Simulation summary

According to optB88-vdW//rev-vdW-DF2, the reaction CH2CHCH2* → CH2CCH2* + H* on Ni-terminated δ-Ni2Si(100) (axes b < a < c) precovered with 1.9 Cl per nm² (1.05 nm² cell) (remark: the same calculation in rev-vdW-DF2 missed its lab check on clean surfaces' barriers) has a forward barrier E$_a$,fwd, referenced to the adsorbed reactant of 1.36 eV and a transition-state energy relative to that on the clean surface, both referenced to the gas phase of 0.07 eV.
According to RPBE//rev-vdW-DF2, the reaction PFO* → PO* + F* on Rh(100) has a forward barrier E$_a$,fwd, referenced to the adsorbed reactant of 0.94 eV.
At the optB88-vdW//rev-vdW-DF2 level, the reaction CoCp(CO)2* → Co(cyclo[CCHCHCHCH])(CO)2* + H* on Co/Si-terminated CoSi(100) precovered with 1.9 (Cp) per nm² (simulation cell of 1.56 nm² in the surface plane) (remark: the same calculation in rev-vdW-DF2 missed its lab check on clean surfaces' barriers; an adsorbed state may be short-lived) shows a forward barrier E$_a$,fwd, referenced to the adsorbed reactant of 0.37 eV.
According to optB88-vdW//rev-vdW-DF2, Si$_2$H$_6$* → SiH$_3$SiH$_2$* + H* on Ni/Si-terminated NiSi(111) with 1.9 (EtCp) per nm² already adsorbed (simulation cell of 1.54 nm² in the surface plane) (remark: the same calculation in rev-vdW-DF2 missed its lab check on clean surfaces' barriers) has a forward barrier E$_a$,fwd, referenced to the adsorbed reactant of 0.25 eV and a reverse E$_a$ relative to isolated adsorbed products of 1.50 eV.